Crystal	System	Functional	Remark	Harmonic wavenumber [cm-1]
α-quartz SiO2(0001) (9.7 geminal silanols nm⁻²)	band of the Si-O stretch of OH bonded to Si (the lower in wavenumber of 2 such; one mode per cell) at the reacting site after the step O-H* + SiMe3(NMe2) → O-SiMe3* + HNMe2, 1.4 nm² surface cell	rev-vdW-DF2	such values missed their lab check in r2SCAN+rVV10; the product may have lower forms; less sure, as it couples to atoms that were held	926